A C atom (in a molecule with no bond to the surface; bonded to H, 2 C and Zr; one of 5 alike) of intact adsorbed ZrCp(NMe2)3 on amorphous SiO2 with 4.1 OH per nm² (coverage 0.69 per nm²) was studied in r²SCAN+rVV10 (remark: one small patch, and a learned potential made the glass; the surface is metastable, as it has a lower form; at best metastable, as a reacted form is lower), where its C–H bond length equals 1.08 Å, its shortest C–C bond length equals 1.41 Å, its max. C-C bond distance equals 1.42 Å, its C–Zr bond length equals 2.52 Å and its vertical offset Δz from the highest non-H atom of the pre-adsorption surface equals 4.0 Å.